Relaxed structures from a DFT study of Al(C2H5)3 adsorbed on Al-terminated θ-CuAl2(001) precovered with 1.1 iPr-amd per nm²

They can include metastable forms and reference structures, such as a clean host or a free molecule. Learned potentials proposed many of the starting structures, and made any amorphous part.

A slab (Al81C22Cu30H49N4), relaxed in rev-vdW-DF2 with the first 60 atoms held:
186
Lattice="13.5152 0 0 0 13.5152 0 0 0 27.5" pbc="T T F"
Al 2.275 0.068 6
Al 5.474 0.428 6
Al 13.447 2.275 6
Al 3.131 2.635 6
Al 7.681 2.771 6
Al 10.88 3.131 6
Al 5.338 4.978 6
Al 8.537 5.338 6
Al 13.087 5.474 6
Al 2.771 5.834 6
Al 10.744 7.681 6
Al 0.428 8.041 6
Al 4.978 8.177 6
Al 8.177 8.537 6
Al 2.635 10.384 6
Al 5.834 10.744 6
Al 10.384 10.88 6
Al 0.068 11.24 6
Al 8.041 13.087 6
Al 11.24 13.447 6
Cu 0 0 7.218
Cu 9.461 1.352 7.218
Cu 5.406 2.703 7.218
Cu 1.352 4.055 7.218
Cu 10.812 5.406 7.218
Cu 6.758 6.758 7.218
Cu 2.703 8.109 7.218
Cu 12.164 9.461 7.218
Cu 8.109 10.812 7.218
Cu 4.055 12.164 7.218
Al 3.987 0.924 8.435
Al 7.186 1.284 8.435
Al 11.736 1.419 8.435
Al 1.419 1.779 8.435
Al 9.393 3.627 8.435
Al 12.591 3.987 8.435
Al 3.627 4.122 8.435
Al 6.826 4.482 8.435
Al 1.284 6.33 8.435
Al 4.482 6.69 8.435
Al 9.033 6.826 8.435
Al 12.232 7.186 8.435
Al 6.69 9.033 8.435
Al 9.889 9.393 8.435
Al 0.924 9.529 8.435
Al 4.122 9.889 8.435
Al 12.096 11.736 8.435
Al 1.779 12.096 8.435
Al 6.33 12.232 8.435
Al 9.529 12.591 8.435
Cu 0 0 9.653
Cu 9.461 1.352 9.653
Cu 5.406 2.703 9.653
Cu 1.352 4.055 9.653
Cu 10.812 5.406 9.653
Cu 6.758 6.758 9.653
Cu 2.703 8.109 9.653
Cu 12.164 9.461 9.653
Cu 8.109 10.812 9.653
Cu 4.055 12.164 9.653
Al 13.08 5.521 10.741
Al 2.276 0.065 10.837
Al 5.479 0.416 10.795
Al 13.472 2.271 10.835
Al 3.104 2.603 10.772
Al 7.7 2.81 10.802
Al 10.896 3.129 10.803
Al 5.295 4.997 10.798
Al 8.554 5.338 10.836
Al 0.408 8.071 10.805
Al 4.973 8.185 10.805
Al 8.253 8.525 10.762
Al 2.608 10.404 10.791
Al 5.831 10.72 10.799
Al 10.399 10.859 10.833
Al 0.086 11.247 10.78
Al 8.017 13.093 10.8
Al 11.242 13.402 10.765
Al 2.732 5.848 10.892
Al 10.797 7.684 10.864
Cu 0.062 0.025 12.118
Cu 9.443 1.383 12.123
Cu 5.417 2.709 12.084
Cu 6.759 6.753 12.102
Cu 12.168 9.485 12.148
Cu 8.15 10.797 12.132
Cu 4.014 12.162 12.131
Cu 1.348 4.051 12.185
Cu 10.81 5.444 12.211
Cu 2.634 8.113 12.164
Al 3.874 1.017 12.964
Al 7.138 1.2 13.036
Al 11.744 1.391 13.016
Al 12.561 3.89 12.964
Al 6.947 4.441 12.981
Al 0.804 6.472 12.98
Al 9.053 7.031 12.991
Al 6.678 9.024 13.05
Al 1.003 9.851 13.028
Al 4.187 9.853 13.033
Al 9.677 12.588 12.973
Al 3.663 4.149 13.065
Al 4.467 6.657 13.098
Al 12.183 11.772 13.119
Al 6.322 12.24 13.053
Al 9.557 3.546 13.332
Al 1.329 1.797 13.412
Al 9.952 9.566 13.359
Al 1.839 12.42 13.443
Al 11.855 7.495 13.623
H 8.327 10.788 14.972
H 3.059 11.078 15.114
H 10.851 3.374 15.155
H 0.012 3.164 15.341
N 10.002 9.677 15.299
N 2.149 12.892 15.321
H 9.009 1.101 15.412
N 1.212 1.516 15.362
H 12.765 5.358 15.358
Al 7.915 4.033 15.46
N 11.611 7.98 15.548
H 4.792 3.135 15.627
C 9.857 3.131 15.584
H 0.853 7.431 15.637
H 4.833 12.763 15.619
H 10.745 1.13 15.698
H 2.2 4.082 15.691
H 8.769 6.476 15.771
C 8.892 10.492 15.875
C 1.756 0.466 16
C 9.801 1.642 15.952
H 6.835 1.699 15.952
C 2.916 11.785 15.958
H 10.166 12.258 16.04
C 0.617 2.654 16.115
H 11.143 5.467 16.097
H 7.058 6.349 16.147
C 10.822 8.946 16.064
H 7.604 8.761 16.179
C 12.208 5.688 16.25
C 8.03 5.846 16.307
C 6.779 2.695 16.429
C 4.344 12.144 16.389
H 8.45 12.533 16.421
H 9.89 3.753 16.503
C 12.39 7.173 16.526
H 4.925 11.213 16.488
C 9.285 11.824 16.535
C 5.308 3.091 16.602
C 1.662 3.682 16.565
C 0.342 7.596 16.599
H 1.105 10.815 16.643
C 7.901 9.677 16.712
H 0.429 8.663 16.846
H 6.997 10.282 16.884
H 12.652 1.292 16.971
H 9.623 1.496 17.029
C 2.136 10.971 16.995
H 5.194 4.085 17.066
H 1.173 4.526 17.071
H 12.566 5.109 17.113
H 2.611 9.983 17.106
C 13.121 2.258 17.207
H 4.749 2.371 17.228
H 12.317 3.005 17.252
H 2.412 3.265 17.25
H 4.412 12.676 17.348
H 7.253 2.566 17.424
H 0.872 7.018 17.373
C 1.922 0.495 17.504
H 11.957 7.322 17.521
C 10.886 9.229 17.554
H 9.489 11.749 17.613
H 8.298 9.389 17.695
C 8.362 5.819 17.807
H 10.375 10.157 17.795
H 2.811 13.46 17.811
H 2.014 1.512 17.884
H 11.931 9.332 17.879
H 1.054 0.025 17.989
H 9.356 5.38 18.004
H 2.102 11.438 17.987
H 10.425 8.423 18.145
H 0.048 2.193 18.21
H 8.366 6.827 18.262
H 7.633 5.217 18.374

A slab (Al81C22Cu30H49N4), relaxed in rev-vdW-DF2 with the first 60 atoms held:
186
Lattice="13.5152 0 0 0 13.5152 0 0 0 27.5" pbc="T T F"
Al 2.275 0.068 6
Al 5.474 0.428 6
Al 13.447 2.275 6
Al 3.131 2.635 6
Al 7.681 2.771 6
Al 10.88 3.131 6
Al 5.338 4.978 6
Al 8.537 5.338 6
Al 13.087 5.474 6
Al 2.771 5.834 6
Al 10.744 7.681 6
Al 0.428 8.041 6
Al 4.978 8.177 6
Al 8.177 8.537 6
Al 2.635 10.384 6
Al 5.834 10.744 6
Al 10.384 10.88 6
Al 0.068 11.24 6
Al 8.041 13.087 6
Al 11.24 13.447 6
Cu 0 0 7.218
Cu 9.461 1.352 7.218
Cu 5.406 2.703 7.218
Cu 1.352 4.055 7.218
Cu 10.812 5.406 7.218
Cu 6.758 6.758 7.218
Cu 2.703 8.109 7.218
Cu 12.164 9.461 7.218
Cu 8.109 10.812 7.218
Cu 4.055 12.164 7.218
Al 3.987 0.924 8.435
Al 7.186 1.284 8.435
Al 11.736 1.419 8.435
Al 1.419 1.779 8.435
Al 9.393 3.627 8.435
Al 12.591 3.987 8.435
Al 3.627 4.122 8.435
Al 6.826 4.482 8.435
Al 1.284 6.33 8.435
Al 4.482 6.69 8.435
Al 9.033 6.826 8.435
Al 12.232 7.186 8.435
Al 6.69 9.033 8.435
Al 9.889 9.393 8.435
Al 0.924 9.529 8.435
Al 4.122 9.889 8.435
Al 12.096 11.736 8.435
Al 1.779 12.096 8.435
Al 6.33 12.232 8.435
Al 9.529 12.591 8.435
Cu 0 0 9.653
Cu 9.461 1.352 9.653
Cu 5.406 2.703 9.653
Cu 1.352 4.055 9.653
Cu 10.812 5.406 9.653
Cu 6.758 6.758 9.653
Cu 2.703 8.109 9.653
Cu 12.164 9.461 9.653
Cu 8.109 10.812 9.653
Cu 4.055 12.164 9.653
Al 13.081 5.521 10.742
Al 2.277 0.065 10.837
Al 5.48 0.416 10.795
Al 13.474 2.27 10.835
Al 3.104 2.604 10.771
Al 7.7 2.811 10.803
Al 10.898 3.129 10.803
Al 5.296 4.998 10.798
Al 8.554 5.338 10.838
Al 0.408 8.071 10.805
Al 4.974 8.185 10.805
Al 8.254 8.526 10.762
Al 2.609 10.404 10.791
Al 5.832 10.72 10.799
Al 10.399 10.859 10.833
Al 0.088 11.247 10.78
Al 8.018 13.093 10.8
Al 11.243 13.402 10.765
Al 2.732 5.848 10.891
Al 10.798 7.685 10.864
Cu 0.064 0.025 12.118
Cu 9.444 1.383 12.123
Cu 5.418 2.709 12.084
Cu 6.761 6.754 12.102
Cu 12.17 9.486 12.148
Cu 8.152 10.797 12.132
Cu 4.017 12.163 12.13
Cu 1.348 4.051 12.185
Cu 10.812 5.445 12.21
Cu 2.636 8.113 12.164
Al 3.874 1.018 12.963
Al 7.138 1.2 13.036
Al 11.745 1.388 13.018
Al 12.56 3.887 12.963
Al 6.942 4.444 12.984
Al 0.808 6.473 12.98
Al 9.055 7.034 12.991
Al 1.005 9.85 13.029
Al 4.19 9.854 13.032
Al 9.677 12.589 12.973
Al 3.663 4.148 13.065
Al 4.468 6.656 13.097
Al 6.681 9.025 13.051
Al 12.183 11.773 13.118
Al 6.324 12.239 13.053
Al 9.549 3.551 13.323
Al 1.328 1.797 13.413
Al 9.955 9.568 13.361
Al 1.842 12.419 13.443
Al 11.859 7.496 13.621
H 8.333 10.79 14.979
H 10.843 3.356 15.133
H 3.112 11.105 15.098
H 0.009 3.16 15.344
N 10.011 9.68 15.3
N 2.162 12.896 15.317
H 9.014 1.1 15.388
N 1.212 1.514 15.363
H 12.798 5.363 15.352
Al 7.923 4.038 15.462
N 11.618 7.981 15.546
C 9.854 3.13 15.585
H 4.79 3.161 15.626
H 0.859 7.446 15.642
H 4.844 12.827 15.623
H 10.738 1.128 15.744
H 2.194 4.082 15.697
H 8.782 6.481 15.759
C 8.902 10.496 15.88
C 2.951 11.801 15.948
C 1.76 0.466 16
C 9.785 1.643 15.957
H 6.825 1.714 15.955
H 10.177 12.261 16.041
C 0.613 2.649 16.117
H 11.162 5.463 16.059
H 7.074 6.359 16.149
C 10.833 8.95 16.064
C 12.222 5.686 16.235
H 7.617 8.765 16.192
C 8.046 5.854 16.302
C 6.774 2.711 16.431
C 4.37 12.188 16.384
H 8.462 12.537 16.424
H 9.917 3.753 16.501
C 12.395 7.17 16.523
H 4.973 11.27 16.473
C 9.297 11.828 16.537
C 5.305 3.114 16.602
C 1.658 3.675 16.571
C 0.345 7.598 16.606
H 1.161 10.781 16.615
C 7.916 9.682 16.722
H 0.43 8.662 16.866
H 7.013 10.286 16.899
H 12.646 1.286 16.969
H 9.562 1.502 17.026
C 2.185 10.961 16.975
H 5.195 4.109 17.066
H 1.17 4.516 17.084
H 12.565 5.104 17.101
H 2.684 9.985 17.085
C 13.117 2.251 17.208
H 4.741 2.397 17.227
H 12.313 2.999 17.254
H 2.41 3.255 17.252
H 7.245 2.581 17.427
H 0.875 7.01 17.373
H 4.426 12.71 17.35
C 1.918 0.488 17.504
H 11.955 7.311 17.516
C 10.906 9.236 17.552
H 9.502 11.753 17.616
H 8.319 9.395 17.704
C 8.39 5.829 17.8
H 10.407 10.172 17.793
H 2.805 13.45 17.814
H 2.007 1.502 17.891
H 11.952 9.327 17.874
H 1.047 0.014 17.98
H 9.385 5.388 17.989
H 2.131 11.423 17.97
H 10.437 8.438 18.147
H 0.043 2.183 18.211
H 8.401 6.838 18.252
H 7.665 5.23 18.374

A slab (Al81C22Cu30H49N4), relaxed in rev-vdW-DF2 with the first 60 atoms held:
186
Lattice="13.5152 0 0 0 13.5152 0 0 0 27.5" pbc="T T F"
Al 2.275 0.068 6
Al 5.474 0.428 6
Al 13.447 2.275 6
Al 3.131 2.635 6
Al 7.681 2.771 6
Al 10.88 3.131 6
Al 5.338 4.978 6
Al 8.537 5.338 6
Al 13.087 5.474 6
Al 2.771 5.834 6
Al 10.744 7.681 6
Al 0.428 8.041 6
Al 4.978 8.177 6
Al 8.177 8.537 6
Al 2.635 10.384 6
Al 5.834 10.744 6
Al 10.384 10.88 6
Al 0.068 11.24 6
Al 8.041 13.087 6
Al 11.24 13.447 6
Cu 0 0 7.218
Cu 9.461 1.352 7.218
Cu 5.406 2.703 7.218
Cu 1.352 4.055 7.218
Cu 10.812 5.406 7.218
Cu 6.758 6.758 7.218
Cu 2.703 8.109 7.218
Cu 12.164 9.461 7.218
Cu 8.109 10.812 7.218
Cu 4.055 12.164 7.218
Al 3.987 0.924 8.435
Al 7.186 1.284 8.435
Al 11.736 1.419 8.435
Al 1.419 1.779 8.435
Al 9.393 3.627 8.435
Al 12.591 3.987 8.435
Al 3.627 4.122 8.435
Al 6.826 4.482 8.435
Al 1.284 6.33 8.435
Al 4.482 6.69 8.435
Al 9.033 6.826 8.435
Al 12.232 7.186 8.435
Al 6.69 9.033 8.435
Al 9.889 9.393 8.435
Al 0.924 9.529 8.435
Al 4.122 9.889 8.435
Al 12.096 11.736 8.435
Al 1.779 12.096 8.435
Al 6.33 12.232 8.435
Al 9.529 12.591 8.435
Cu 0 0 9.653
Cu 9.461 1.352 9.653
Cu 5.406 2.703 9.653
Cu 1.352 4.055 9.653
Cu 10.812 5.406 9.653
Cu 6.758 6.758 9.653
Cu 2.703 8.109 9.653
Cu 12.164 9.461 9.653
Cu 8.109 10.812 9.653
Cu 4.055 12.164 9.653
Al 11.192 13.392 10.725
Al 2.298 0.091 10.772
Al 5.508 0.394 10.76
Al 7.689 2.781 10.807
Al 10.908 3.132 10.766
Al 5.3 4.99 10.777
Al 8.554 5.351 10.843
Al 13.077 5.476 10.807
Al 10.752 7.678 10.839
Al 0.387 8.009 10.762
Al 4.992 8.164 10.8
Al 8.225 8.509 10.751
Al 2.601 10.393 10.784
Al 5.847 10.725 10.823
Al 10.354 10.873 10.756
Al 8.036 13.064 10.829
Al 13.468 2.274 10.855
Al 3.119 2.647 10.882
Al 2.743 5.798 10.88
Al 0.041 11.233 10.854
Cu 9.402 1.266 12.138
Cu 5.379 2.688 12.112
Cu 6.83 6.725 12.149
Cu 2.668 8.058 12.118
Cu 12.127 9.466 12.129
Cu 8.093 10.848 12.127
Cu 4.112 12.1 12.127
Cu 13.432 13.458 12.117
Cu 10.765 5.479 12.167
Cu 1.352 4.02 12.309
Al 11.686 1.492 12.934
Al 3.954 0.853 13.026
Al 7.055 1.103 12.981
Al 9.4 3.578 13.047
Al 6.896 4.417 13.004
Al 0.923 6.476 13.017
Al 4.455 6.54 13.008
Al 6.729 8.991 13.038
Al 9.768 9.255 12.969
Al 0.944 9.583 13.01
Al 4.207 9.77 12.979
Al 11.648 11.832 12.954
Al 1.433 1.565 13.138
Al 12.466 3.974 13.065
Al 1.784 12.068 13.067
Al 3.69 4.035 13.324
Al 6.292 12.049 13.395
Al 9.015 6.701 13.55
Al 11.893 7.315 13.455
Al 9.112 12.643 13.568
H 0.248 0.931 14.807
Al 1.492 3.608 14.863
H 12.721 9.275 14.902
H 4.464 2.865 15.144
H 10.963 0.849 15.22
H 6.557 6.677 15.209
H 4.416 11.607 15.155
N 11.448 7.74 15.319
N 6.443 11.77 15.334
C 0.76 1.691 15.434
C 3.628 3.509 15.482
N 9.353 6.688 15.543
N 8.655 12.599 15.493
H 7.816 4.308 15.642
H 11.452 12.73 15.745
H 4.955 5.199 15.793
H 12.301 5.225 15.843
C 12.352 8.81 15.84
H 5.232 9.329 15.796
H 8.748 1.798 15.863
H 13.405 2.167 15.922
H 0.639 7.611 15.921
H 2.509 0.514 15.986
H 10.727 10.252 16.013
C 5.128 11.496 15.997
C 7.547 12.035 16.041
C 10.919 0.123 16.051
H 3.084 2.795 16.13
C 10.449 7.259 16.079
H 7.145 8.07 16.147
C 6.978 6.982 16.18
C 4.181 4.65 16.344
C 0.833 4.684 16.41
H 1.222 5.712 16.352
C 1.603 0.928 16.458
C 8.289 6.268 16.496
C 4.883 10.075 16.523
C 9.483 13.367 16.476
H 4.883 0.065 16.573
C 8.159 4.75 16.591
H 3.409 5.382 16.623
C 0.104 8.332 16.555
H 3.797 9.931 16.647
C 11.644 9.965 16.555
H 12.32 10.835 16.555
H 12.405 3.705 16.745
C 12.838 4.717 16.661
H 0.77 9.197 16.712
C 8.784 1.184 16.779
H 9.132 4.294 16.832
H 1.044 0.079 16.892
H 11.457 0.578 16.899
H 6.231 6.768 16.961
C 4.723 12.579 17.003
H 7.748 1.037 17.122
H 3.653 12.473 17.231
H 1.925 1.565 17.299
H 1.34 4.23 17.285
H 4.637 4.27 17.275
H 7.438 4.477 17.378
H 9.559 12.785 17.406
H 8.56 6.613 17.497
H 13.44 7.862 17.533
H 5.351 9.863 17.496
C 7.604 11.643 17.509
H 9.331 1.748 17.55
H 12.588 5.246 17.597
C 10.588 7.341 17.59
H 11.387 9.756 17.603
H 8.553 11.118 17.699
H 6.793 10.964 17.763
H 11.593 7.653 17.867
H 10.423 6.351 18.035
H 9.871 8.043 18.044
H 5.268 12.517 17.954
H 7.556 12.504 18.19

A slab (Al81C22Cu30H49N4), relaxed in rev-vdW-DF2 with the first 60 atoms held:
186
Lattice="13.5152 0 0 0 13.5152 0 0 0 27.5" pbc="T T F"
Al 2.275 0.068 6
Al 5.474 0.428 6
Al 13.447 2.275 6
Al 3.131 2.635 6
Al 7.681 2.771 6
Al 10.88 3.131 6
Al 5.338 4.978 6
Al 8.537 5.338 6
Al 13.087 5.474 6
Al 2.771 5.834 6
Al 10.744 7.681 6
Al 0.428 8.041 6
Al 4.978 8.177 6
Al 8.177 8.537 6
Al 2.635 10.384 6
Al 5.834 10.744 6
Al 10.384 10.88 6
Al 0.068 11.24 6
Al 8.041 13.087 6
Al 11.24 13.447 6
Cu 0 0 7.218
Cu 9.461 1.352 7.218
Cu 5.406 2.703 7.218
Cu 1.352 4.055 7.218
Cu 10.812 5.406 7.218
Cu 6.758 6.758 7.218
Cu 2.703 8.109 7.218
Cu 12.164 9.461 7.218
Cu 8.109 10.812 7.218
Cu 4.055 12.164 7.218
Al 3.987 0.924 8.435
Al 7.186 1.284 8.435
Al 11.736 1.419 8.435
Al 1.419 1.779 8.435
Al 9.393 3.627 8.435
Al 12.591 3.987 8.435
Al 3.627 4.122 8.435
Al 6.826 4.482 8.435
Al 1.284 6.33 8.435
Al 4.482 6.69 8.435
Al 9.033 6.826 8.435
Al 12.232 7.186 8.435
Al 6.69 9.033 8.435
Al 9.889 9.393 8.435
Al 0.924 9.529 8.435
Al 4.122 9.889 8.435
Al 12.096 11.736 8.435
Al 1.779 12.096 8.435
Al 6.33 12.232 8.435
Al 9.529 12.591 8.435
Cu 0 0 9.653
Cu 9.461 1.352 9.653
Cu 5.406 2.703 9.653
Cu 1.352 4.055 9.653
Cu 10.812 5.406 9.653
Cu 6.758 6.758 9.653
Cu 2.703 8.109 9.653
Cu 12.164 9.461 9.653
Cu 8.109 10.812 9.653
Cu 4.055 12.164 9.653
Al 13.418 2.304 10.736
Al 5.502 0.408 10.796
Al 3.117 2.586 10.769
Al 7.716 2.792 10.806
Al 10.875 3.155 10.811
Al 5.313 4.987 10.799
Al 8.542 5.328 10.806
Al 13.056 5.472 10.844
Al 2.769 5.834 10.801
Al 10.744 7.663 10.834
Al 0.405 8.001 10.77
Al 4.971 8.21 10.779
Al 8.184 8.537 10.815
Al 2.646 10.399 10.83
Al 5.805 10.741 10.777
Al 10.405 10.926 10.772
Al 0.12 11.235 10.76
Al 8.041 13.098 10.815
Al 2.264 0.025 10.864
Al 11.272 13.474 10.889
Cu 5.437 2.701 12.092
Cu 1.296 4.088 12.141
Cu 6.732 6.791 12.12
Cu 2.73 8.165 12.132
Cu 12.16 9.41 12.112
Cu 8.078 10.816 12.106
Cu 4.016 12.171 12.147
Cu 9.519 1.371 12.166
Cu 10.788 5.388 12.2
Cu 0.052 13.495 12.186
Al 6.994 4.45 12.942
Al 1.149 6.462 12.946
Al 7.191 1.193 13.047
Al 1.523 1.798 12.997
Al 11.963 1.828 12.972
Al 3.626 4.109 13.041
Al 4.436 6.593 13.025
Al 6.397 9.145 12.972
Al 9.848 9.383 13.012
Al 0.936 9.715 12.951
Al 12.089 11.708 13.05
Al 4.011 0.957 13.066
Al 9.009 6.91 13.05
Al 6.306 12.227 13.101
Al 9.594 12.536 13.067
Al 12.085 7.238 13.348
Al 9.587 3.511 13.405
Al 3.857 10.057 13.412
Al 12.699 4.46 13.536
Al 1.87 12.193 13.53
H 4.516 8.345 15.04
H 11.612 9.179 15.007
H 0.068 0.494 15.148
H 10.329 1.062 15.271
N 12.042 7.206 15.304
N 3.526 10.107 15.335
H 0.23 3.165 15.442
H 10.827 3.481 15.358
Al 7.862 4.042 15.439
N 12.826 4.998 15.439
H 2.012 4.856 15.508
N 2.145 12.011 15.51
C 9.814 3.15 15.658
H 4.701 3.533 15.685
H 2.455 1.288 15.82
H 8.901 6.366 15.799
H 0.371 9.139 15.832
H 12.992 12.46 15.781
H 6.533 1.822 15.935
H 7.153 6.471 15.926
C 11.794 8.553 15.902
C 4.178 8.905 15.939
C 12.447 6.153 16.029
H 2.365 7.718 15.972
C 0.08 13.348 16.028
C 9.844 1.668 16.054
H 6.126 9.849 16.083
C 2.862 11.011 16.07
H 8.837 1.25 16.198
C 0.132 3.987 16.18
C 8.02 5.865 16.248
H 9.651 8.32 16.168
C 6.632 2.809 16.422
C 1.555 4.491 16.441
C 13.04 9.185 16.538
C 1.49 12.954 16.459
C 5.239 3.415 16.642
H 9.684 3.776 16.57
C 3.223 7.927 16.631
C 2.38 0.658 16.721
C 10.513 8.705 16.73
C 5.488 9.184 16.687
H 12.835 10.248 16.742
H 2.181 3.673 16.827
H 3.752 6.975 16.8
H 6.029 8.236 16.828
H 13.092 0.358 16.854
H 10.34 9.778 16.912
H 3.403 0.355 16.992
H 10.407 1.503 16.989
H 5.289 4.42 17.098
H 1.585 5.309 17.176
H 4.603 2.793 17.297
H 11.955 3.157 17.308
H 7.114 2.61 17.401
C 13.034 3.326 17.426
H 1.347 12.436 17.414
H 1.973 1.268 17.542
C 12.439 6.234 17.539
H 13.355 8.716 17.481
H 13.511 2.346 17.563
H 2.84 8.275 17.601
C 2.902 10.9 17.584
H 10.535 8.2 17.706
H 5.364 9.644 17.677
C 8.142 5.885 17.779
H 11.711 5.509 17.931
H 12.15 7.217 17.898
H 3.601 10.137 17.911
H 13.417 5.989 17.968
H 1.911 10.639 17.986
H 3.211 11.85 18.041
H 9.024 5.319 18.13
H 8.241 6.906 18.188
H 13.204 3.896 18.347
H 7.263 5.426 18.261

A slab (Al81C22Cu30H49N4), relaxed in rev-vdW-DF2 with the first 60 atoms held:
186
Lattice="13.5152 0 0 0 13.5152 0 0 0 27.5" pbc="T T F"
Al 2.275 0.068 6
Al 5.474 0.428 6
Al 13.447 2.275 6
Al 3.131 2.635 6
Al 7.681 2.771 6
Al 10.88 3.131 6
Al 5.338 4.978 6
Al 8.537 5.338 6
Al 13.087 5.474 6
Al 2.771 5.834 6
Al 10.744 7.681 6
Al 0.428 8.041 6
Al 4.978 8.177 6
Al 8.177 8.537 6
Al 2.635 10.384 6
Al 5.834 10.744 6
Al 10.384 10.88 6
Al 0.068 11.24 6
Al 8.041 13.087 6
Al 11.24 13.447 6
Cu 0 0 7.218
Cu 9.461 1.352 7.218
Cu 5.406 2.703 7.218
Cu 1.352 4.055 7.218
Cu 10.812 5.406 7.218
Cu 6.758 6.758 7.218
Cu 2.703 8.109 7.218
Cu 12.164 9.461 7.218
Cu 8.109 10.812 7.218
Cu 4.055 12.164 7.218
Al 3.987 0.924 8.435
Al 7.186 1.284 8.435
Al 11.736 1.419 8.435
Al 1.419 1.779 8.435
Al 9.393 3.627 8.435
Al 12.591 3.987 8.435
Al 3.627 4.122 8.435
Al 6.826 4.482 8.435
Al 1.284 6.33 8.435
Al 4.482 6.69 8.435
Al 9.033 6.826 8.435
Al 12.232 7.186 8.435
Al 6.69 9.033 8.435
Al 9.889 9.393 8.435
Al 0.924 9.529 8.435
Al 4.122 9.889 8.435
Al 12.096 11.736 8.435
Al 1.779 12.096 8.435
Al 6.33 12.232 8.435
Al 9.529 12.591 8.435
Cu 0 0 9.653
Cu 9.461 1.352 9.653
Cu 5.406 2.703 9.653
Cu 1.352 4.055 9.653
Cu 10.812 5.406 9.653
Cu 6.758 6.758 9.653
Cu 2.703 8.109 9.653
Cu 12.164 9.461 9.653
Cu 8.109 10.812 9.653
Cu 4.055 12.164 9.653
Al 2.249 0.067 10.848
Al 5.504 0.425 10.783
Al 3.111 2.587 10.778
Al 7.679 2.749 10.846
Al 10.918 3.106 10.776
Al 5.304 4.978 10.805
Al 8.529 5.302 10.783
Al 13.113 5.516 10.805
Al 2.768 5.822 10.817
Al 10.733 7.705 10.806
Al 4.98 8.21 10.809
Al 8.191 8.544 10.799
Al 2.592 10.413 10.765
Al 5.833 10.749 10.806
Al 10.383 10.924 10.783
Al 0.056 11.271 10.827
Al 8.038 13.102 10.84
Al 11.222 13.442 10.777
Al 13.465 2.253 10.855
Al 0.434 8.081 10.867
Cu 13.504 0.006 12.136
Cu 9.422 1.355 12.11
Cu 10.825 5.444 12.108
Cu 6.737 6.78 12.116
Cu 2.686 8.14 12.14
Cu 8.134 10.874 12.137
Cu 3.989 12.174 12.128
Cu 5.465 2.684 12.15
Cu 1.335 3.992 12.161
Cu 12.178 9.524 12.157
Al 3.884 0.999 12.983
Al 12.506 3.88 12.993
Al 6.935 4.499 13.01
Al 9.871 9.351 13.036
Al 1.031 9.871 13.022
Al 4.185 9.89 13.037
Al 11.793 11.868 13.021
Al 6.304 12.373 12.978
Al 11.666 1.376 13.104
Al 9.425 3.651 13.066
Al 3.626 4.096 13.081
Al 1.256 6.323 13.1
Al 4.429 6.605 13.051
Al 9.027 6.869 13.057
Al 12.3 7.208 13.076
Al 6.679 9.079 13.071
Al 7.248 1.358 13.363
Al 1.32 1.766 13.379
Al 1.81 12.442 13.447
Al 9.254 12.789 13.434
H 0.273 3.413 15.128
H 9.643 11.067 15.13
H 6.52 3.129 15.153
H 2.814 11.052 15.214
N 7.469 1.33 15.313
N 1.11 1.564 15.322
N 8.738 12.886 15.33
N 1.926 12.888 15.35
H 6.212 6.863 15.495
H 9.266 6.219 15.916
H 7.306 10.669 15.926
H 4.587 12.545 15.86
C 8.012 0.297 15.98
C 1.488 0.468 15.999
H 4.835 1.576 16.048
C 6.815 2.476 16
C 0.592 2.791 15.988
H 2.516 3.798 15.975
C 9.247 11.652 15.988
H 10.544 8.397 16.096
C 2.582 11.745 16.05
H 8.669 3.582 16.201
H 12.127 1.944 16.295
H 3.898 7.6 16.271
H 5.039 8.951 16.343
H 11.226 12.468 16.318
H 0.699 10.749 16.481
C 6 6.995 16.574
H 11.573 7.042 16.571
C 8.18 10.733 16.595
C 3.954 12.091 16.64
C 5.485 2.176 16.705
C 1.676 3.636 16.669
H 8.624 9.724 16.677
C 12.829 2.614 16.817
C 7.789 3.332 16.815
C 4.817 7.958 16.77
H 4.969 3.13 16.901
H 12.334 3.594 16.919
H 1.259 4.622 16.927
H 5.705 5.982 16.92
C 9.42 6.694 16.905
C 10.662 7.601 16.851
C 10.479 11.878 16.874
C 1.675 10.912 16.966
H 4.446 11.166 16.982
H 7.293 4.275 17.091
H 2.139 9.926 17.123
H 10.932 10.905 17.123
C 7.713 0.115 17.45
C 1.373 0.439 17.507
Al 7.687 7.455 17.505
H 3.914 12.783 17.493
H 2.079 3.191 17.59
H 9.624 5.846 17.592
H 7.845 11.026 17.598
H 6.764 13.079 17.555
H 5.592 1.651 17.664
H 8.142 2.857 17.741
H 0.4 0.004 17.785
H 13.002 2.224 17.828
H 4.577 8.104 17.836
H 10.862 8.089 17.817
H 10.262 12.399 17.817
H 1.435 1.436 17.943
H 7.596 1.069 17.964
H 1.503 11.36 17.953
H 8.491 13.063 17.963
H 2.149 13.338 17.962
H 6.81 9.251 19.099
C 7.529 8.42 19.229
H 9.33 9.674 19.281
H 7.005 7.721 19.913
C 8.811 8.929 19.904
H 9.529 8.112 20.08
H 8.618 9.403 20.881
